First-principles data

- K2MgNb4O8 (R-3m), gap: G0W0: the Bethe-Salpeter equation (on r2SCAN's bands, from G0W0's gap) theoretical excitation energy of the lowest bright exciton (using the G0W0 quasiparticle gap) 2.28 eV